We ran r2SCAN with HSE06 band edges on In on Rb's site in RbIn5S8 (C2/m) (in the growth that favours it most) (remark: further charges may be stable) and found that its E_f(q = +2, E_F = E_VBM) is -2.42 eV, its E_f(q = +1, E_F = E_VBM) is -0.63 eV and its E_f(q = 0, E_F = E_VBM) is 0.40 eV.

When the (10-10) surface of Mg2CdO3 (P-3m1) (ending in O (out of MgO) over Mg (out of MgO) and CdO, from the bulk band edges) is calculated with r²SCAN, the VBM depth below vacuum is 8.03 eV.

When Mg_Er in ErMoO4F (P21/c) (in the growth that favours it most) is calculated with r2SCAN with HSE06 band edges (remark: further charges may be stable), the formation energy with the Fermi level at midgap is 1.40 eV.

We ran r²SCAN on a (1 2 1)-oriented surface of FeNi4 (I4/m) (top layer FeNi4, then FeNi4) and found that its isotropic part of the surface stress tensor (positive for tension) is 2.3 N/m.

We ran r²SCAN on a (0 1 0)-oriented surface of Ti3SiN (Cmcm) (top layer Si, then 2 Ti) and found that its outward relaxation of surface Si atoms relative to the slab center is -0.10 Å.

We ran r2SCAN+U+rVV10 on a (0 1 0)-oriented surface of rokühnite (FeCl2·2H2O) (top layer 2 H, then O and FeCl2) and found that its isotropic part of the surface stress tensor (positive for tension) is 0.1 N/m.

We ran r2SCAN+rVV10 on Pa3IBr7 (P3m1) and found that its E_exfol is 14.5 meV/Å^2, its layer exfoliation energy (ΔE_exf) is 66 meV atom⁻¹ and its vacuum level difference between the two sides of the monolayer is 0.13 eV.

When a (0 0 1)-oriented surface of Co4Ga3Ge (P4/mmm) (top layer a half-occupied layer of Ge, then Co) is calculated with r²SCAN, the outward relaxation of surface Ge atoms relative to the slab center is -0.29 Å.